{"compound": "TmV2Fe10", "space_group": "Immm", "method": "DFT (PBE)", "lattice constant a [Å]": 4.672, "lattice constant b [Å]": 8.385, "lattice constant c [Å]": 8.465}
{"compound": "hexagonal yttrium orthoaluminate", "method": "DFT (r2SCAN)", "remark": "without LO-TO splitting", "top optical phonon [cm-1]": 874}
{"compound": "HgZn3S4", "space_group": "Pm", "system": "at 4.5 GPa", "method": "PBE0@PBE", "theoretical band gap [eV]": 3.2}
{"compound": "In2Cu3Sn2", "space_group": "C2/m", "method": "DFT (PBE)", "density of states within about 0.2 eV of the Fermi level [states/eV per atom]": 0.402}